DFT results

## orthorhombic TiV₂O₇ (Pna2₁, #33), temperature: 300
r2SCAN+U results
r²SCAN+U Boltzmann transport lattice thermal conductivity κ_lat along [001] at 300 K: 1.58 W/(m·K)

## hexagonal K₄Cu₆O₅ (P6̄2c, #190), temperature: 300
r2SCAN+U results
r²SCAN+U Boltzmann transport lattice thermal conductivity κ_lat along [001] at 300 K: 0.75 W/(m·K)

## NiO2 (Fd-3m), temperature: 300
r2SCAN+U results
r²SCAN+U Boltzmann transport lattice thermal conductivity κ_lat along [001] at 300 K: 96.11 W/(m·K)
relative increase in r²SCAN+U κph at T = 300 K with isotope scattering switched off: 11.1 %

## tetragonal PtTiO₄ (I4₁md, #109), temperature: 300
r2SCAN+U results
r²SCAN+U Boltzmann transport lattice thermal conductivity κ_lat along [001] at 300 K: 21.18 W/(m·K)

## rhombohedral Ca₃WO₆ (tricalcium tungstate) (R3, #146), temperature: 300
r2SCAN+U results
r²SCAN+U Boltzmann transport lattice thermal conductivity κ_lat along [001] at 300 K: 4.01 W/(m·K)

## CaThV2O8 (I-4), temperature: 300
r2SCAN+U results
r²SCAN+U Boltzmann transport lattice thermal conductivity κ_lat along [001] at 300 K: 2.30 W/(m·K)

## monoclinic Cu₃Ta₇O₁₉ (C2, #5), temperature: 300
r2SCAN+U results
r²SCAN+U Boltzmann transport lattice thermal conductivity κ_lat along [001] at 300 K: 2.36 W/(m·K)